Computed values

dangling bond of N3≡Si• type near the Si3N4 interface with both polar faces of Al0.25Ga0.75N, 5.1 Å into the amorphous Si3N4 from interface 2, the N face, (000-1), of Al0.25Ga0.75N against Si3N4, total charge 0, reaction: among the atoms of Si-H + NH3, a step that breaks Si-H, Si-H and N-H and forms Si-H, Si-H and H-N by RPBE (remark: one path at one site in one model; a more direct path may be much lower; not checked against measurements) => ΔE_TS relative to a lone neutral passivated DB and NH3 gas 3.29 eV